Formula & Space group & Case & Theory & Remark & Energy of substitution [eV] \\
\hline
Pb$_5$SnSe$_6$ & P2/m & aluminum replacing lead (site 3 of 3), substitution level 1/10 & PET-OMat-S (machine-learned potential) & - & 0.3 \\
Ag$_2$PdP$_2$O$_7$ & C2/c & fluorine replacing oxygen (site 2 of 4), substitution level 1/14 & PBE & doubtful & 1.3 \\
In$_5$AlN$_6$ & P3m1 & lead replacing indium (site 1 of 5), substitution level 1/15 & LDA & doubtful: it includes the strain energy of another functional's geometry & 2.0 \\
InTe & P6$_3$/mmc & phosphorus replacing tellurium, substitution level 1/16 & PBE+D3(BJ) & doubtful & 1.0 \\